Ru growth on Ru(10$\bar{1}$1) by thermal ALD with Ru(acac)2(CO)$_{2}$ as the precursor and O$_{3}$ followed by H$_{2}$ as co-reactants, doses: 10 Pa for 2 s then 100 Pa for 10 s then 100 Pa for 10 s, with 5 s purges, acac: acetylacetonate by a mean-field microkinetic model on r2SCAN+rVV10//rev-vdW-DF2 (worse than guessing on published processes) (remark: this model missed its lab check; the precursor already loosens a ligand as it lands; the model has no sink for the precursor's carbon, so any that stays limits growth; no sign that the precursor is stable; saturation is unsure, as dense layers rebuild the surface) → highest temperature of the ALD window, scanned from 50 to 400 °C 400 °C